RPBE//rev-vdW-DF2 run on reaction MoHCp(CO)3* → MoH(cyclo[CCHCHCHCH])(CO)3* + H* on Mo(110) precovered with 1.7 (Cp) per nm², surface cell area 1.75 nm² (remark: an adsorbed state may be short-lived; it may split as it lands; the barrier may be too high, as the path starts above the reactants' lowest state) finished: activation barrier from the adsorbed reactant = 2.03 eV
RPBE//rev-vdW-DF2 run on reaction Ru(acac)2(CO)2* → Ru(acac)(CO)2* + acac* on Al-terminated RuAl(100) precovered with 11.2 H per nm², 1.61 nm² cell, acac: acetylacetonate (remark: the saddle is mainly another motion than the bond's breaking) finished: activation barrier from the adsorbed reactant = 0.47 eV
r2SCAN+rVV10//rev-vdW-DF2 run on reaction SiHCl3* → SiCl3* + H* on Si-terminated CoSi2(111) precovered with 2.7 Me-amd per nm², 1.49 nm² cell, Me-amd: N,N'-dimethylacetamidinate (remark: the same calculation in rev-vdW-DF2 missed its lab check on clean surfaces' barriers; the layer has a lower arrangement that the search missed; the barrier may be too low, as DFT didn't follow the whole path) finished: activation barrier from the adsorbed reactant = 0.56 eV, energy of the transition state relative to the gas-phase reactant = 0.11 eV
RPBE//rev-vdW-DF2 run on surface reaction Ir(CH2CHCH2)(CO)3(ads) → Ir(CO)3(ads) + CH2CHCH2(ads) on Ir(111) at an initial CH2CHCH2 coverage of 3.1 nm⁻², surface cell area 1.61 nm² (remark: a bond is so stretched that an adsorbate may be little more than its pieces; a ligand is bound by another atom than usual; the barrier may be far too high, as the path may not begin at the reactant's lowest pose; the reactant is unbound in this method, so this means little) finished: activation barrier from the adsorbed reactant = 0.69 eV
optB88-vdW//rev-vdW-DF2 run on CH3CH(CH3)OH* → CH3CH(CH2)OH* + H* on Ru(0001) precovered with 1.3 hfac nm⁻², 1.59 nm² cell, hfac: hexafluoroacetylacetonate (remark: the same calculation in rev-vdW-DF2 missed its lab check on clean surfaces' barriers) finished: activation barrier from the adsorbed reactant = 0.71 eV
rev-vdW-DF2 run on O loss from adsorbed HCOOH to give CHOH* and O* on Rh(111) after preadsorption of 1.9 C5H5 per nm², surface cell area 1.57 nm² (remark: this method missed its lab check on clean surfaces' barriers; an adsorbed state may be short-lived) finished: activation barrier from the adsorbed reactant = 0.89 eV
r2SCAN+rVV10//rev-vdW-DF2 run on reaction Ni(acac)2* → Ni(acac)* + acac* on Al/Ni-terminated NiAl(110) precovered with 11.0 H per nm², 1.64 nm² cell, acac: acetylacetonate (remark: the same calculation in rev-vdW-DF2 missed its lab check on clean surfaces' barriers; the saddle has no imaginary mode on a rigid slab; DFT didn't follow the whole path; the saddle is mainly another motion than the bond's breaking) finished: activation barrier from the adsorbed reactant = 0.84 eV, energy of the transition state relative to the gas-phase reactant = -1.30 eV
r2SCAN+rVV10//rev-vdW-DF2 run on the reaction Mo((CH3)3CN)2* → Mo(CH3C(CH2)(CH3)N)((CH3)3CN)* + H* on Si-terminated Mo5Si3(110) (remark: the same calculation in rev-vdW-DF2 missed its lab check) finished: activation barrier from the adsorbed reactant = 1.62 eV